Computed values

crystal & system & method & Nb-N distance (bond to the leaving group) [Å] & magnitude of the imaginary frequency [cm-1] \\
\hline
the third transition state in the aqueous cleavage of the Nb-N bond of NbO(OH)2-NHNbO(OH)2 (a cluster model of the oxidised surface of a nitride of Nb) by HF & 3 further explicit waters, etchant at 1 mol/L, a path on which the metal first binds the new group; at this point: Nb-N breaks and H transfer & B3LYP-D4/C-PCM & 2.964 & 56 \\